Simulation summary

Compound & Case & Theory & Remark & XPS chemical shift of Ru 3d5/2 from the substrate component [eV] \\
\hline
bare RuAl(110) & surface Ru atom (bonded to 6 Al and 4 Ru, and to S of the adsorbate; 0.1 Å above the adsorbate-free surface's top heavy atom; one of 2 alike) beside adsorbed atomic S, coverage 1.00 per nm² & PBEsol ΔSCF on r²SCAN+rVV10 geometries & its lab check passed, but had no case like this & 0.29 \\